Calculated properties

## LiO<sub>2</sub>Ta (P3m1), 38% unlike-species pairs, P3m1 ordering
MACE-MPA-0 (machine-learned potential) results
E<sub>form</sub>: -2.24 eV atom⁻¹

## S<sub>2</sub>Se<sub>4</sub>Ta<sub>2</sub>Ti (P3m1)
LDA results
reflectance R at λ = 589 nm: 28.61 %
refractive index n (λ = 589 nm): 3.177
k (589 nm): 0.594
refractive index n (λ = 193 nm): 1.755
k (193 nm): 2.052

## AlGaSSeTe (Pc), sheared by +3.38% between the [100] and [010] axes
HSE06 results
theoretical lowest direct bandgap: 2.794 eV

## RbMgCrCl6 (P312), spins alternating (10-11) planes
PBEsol results
average volume per atom: 27.6 Å^3/atom

## Al<sub>6</sub>NiRh<sub>5</sub> (Cmmm)
r²SCAN+rVV10 results
E<sub>form</sub>: -1.05 eV atom⁻¹

## Ag<sub>3</sub>Ba<sub>2</sub>Se<sub>2</sub>Te<sub>2</sub> (I4/mmm)
r2SCAN results
DOS within ~0.2 eV of E<sub>F</sub>: 0.133 states/eV per atom

## Nb2Ti4Cu3 (P-3m1)
SevenNet-l3i5 (machine-learned potential) results
remark: without LO-TO splitting
ω<sub>max</sub>(Γ): 219 cm-1

## Ba<sub>2</sub>BiInO<sub>6</sub> (Fm-3m)
MS0 results
theoretical E<sub>gap</sub>: 0.00 eV

## Ba<sub>5</sub>MgSTe<sub>5</sub> (Cm)
r2SCAN results
average volume per atom: 39.7 Å^3/atom

## Co<sub>2</sub>Pd<sub>2</sub>Pt (I4mm), at the lattice parameters of Co<sub>2</sub>Pd<sub>2</sub>Ni
LDA results
remark: doubtful
magnetocrystalline anisotropy energy (MAE, easy axis positive): 0.052 meV atom⁻¹
K<sub>u</sub>: 0.712 MJ/m³

## CsO<sub>4</sub>Rb<sub>2</sub>Re (I-4), under uniaxial strain of -3.6% in the [110] direction
PET-OMAD-S (machine-learned potential) results
average volume per atom: 21.3 Å^3/atom

## FeAl5 (P-62m), spins alternating (0001) planes
PBEsol results
DOS within ~0.4 eV of E<sub>F</sub>: 0.493 states/eV per atom
maximum atom-resolved spin moment: 0.000 Bohr magnetons
E − E<sub>FM</sub> (reference started ferromagnetic): -0.11 meV per Fe atom

## Pt5NiGe3 (Amm2), at 6 GPa
PBEsol results
DOS within ~0.2 eV of E<sub>F</sub>: 0.259 states/eV per atom

## AgAlBr<sub>3</sub>Cl (P1)
HSE06 results
electron band mass: 0.43 m0

## Au<sub>2</sub>Ga<sub>3</sub>Zn (P4<sub>2</sub>/mcm)
r2SCAN results
remark: doubtful
ΔE vs. Pn-3m order: 8.033 meV atom⁻¹

## AuBaFSe (P4/nmm)
revPBE0 results
average volume per atom: 22.7 Å^3/atom